Calculated properties

crystal, system, method, remark, shortest bond from adsorbate S to surface W [Å]
MeSH adsorbed on bare W(110), "undissociated, 0.88 molecules/nm²", rev-vdW-DF2, "at best metastable, as a reacted form is lower in r2SCAN+rVV10", 2.44